tetragonal strontium hafnate was studied in PBEsol, where its structural energy difference relative to the Cmcm form equals 2.07 meV atom⁻¹. α-MoO3 (Pnma) was studied in rev-vdW-DF2, where its structural energy difference relative to the Cmcm form equals -17.36 meV atom⁻¹. Within LDA (VWN), thallium iodide (P6_3/mmc, #194) (remark: doubtful: it includes the strain energy of another functional's geometry) is found to have a structural energy difference relative to the Cmcm form of 104.1 meV atom⁻¹. Within TPSS, germanium monosulfide (P6_3mc, #186) (remark: doubtful: it includes the strain energy of another functional's geometry) is found to have a structural energy difference relative to the Cmcm form of 165.0 meV atom⁻¹. β-HCrO2 (Pmn2_1, #31) was studied in MACE-MPA-0 (machine-learned potential) (remark: not the ground state), where its structural energy difference relative to the Cmcm form equals -44.35 meV atom⁻¹. Within PBE, indium(I) iodide (P6_3/mmc, #194) is found to have a structural energy difference relative to the Cmcm form of 47.26 meV atom⁻¹. Within MACE-MPA-0 (machine-learned potential), alpha′-NaV2O5 (orthorhombic Pmmn starting cell) is found to have a structural energy difference relative to the Cmcm form of -18.09 meV atom⁻¹. Within TPSS, tetragonal calcium titanate perovskite (remark: doubtful: it includes the strain energy of another functional's geometry) is found to have a structural energy difference relative to the Cmcm form of 5.88 meV atom⁻¹. Within PET-MAD-S 1.6 (machine-learned potential), CsCl-type lead selenide (remark: doubtful: it includes the strain energy of another functional's geometry) is found to have a structural energy difference relative to the Cmcm form of 221.8 meV atom⁻¹. HfSi2 (Fm-3m) was studied in MACE-MPA-0 (machine-learned potential), where its structural energy difference relative to the Cmcm form equals 819.6 meV atom⁻¹. Within r²SCAN, AuO2 (Fm-3m) (remark: doubtful: it includes the strain energy of another functional's geometry) is found to have a structural energy difference relative to the Cmcm form of 280.1 meV atom⁻¹. barium monogermanide (P6_3/mmc, #194) (initial structure: NiAs type) was studied in PET-OMAD-S (machine-learned potential), where its structural energy difference relative to the Cmcm form equals 531.1 meV atom⁻¹.